{"compound": "PtSi", "space_group": "No. 62", "system": "MnP structure with b < a < c, under uniaxial tensile stress in the [100] direction", "method": "RPBE", "remark": "not checked against measurements; in r2SCAN the structure is unstable, or nearly so, even before it's strained; earlier instabilities weren't tested", "engineering tensile strain at the peak stress [%]": 12.5}
{"compound": "diamond cubic Si", "space_group": "Fd-3m", "system": "Te on Si's site next to Te on Si's site, net spin 0 μB at charge +2 and 1 μB at charge +1", "method": "HSE", "remark": "it has rearranged away from the named sites", "transition level above valence band (+2/+1) [eV]": 0.82, "transition level below conduction band (+2/+1) [eV]": 0.31}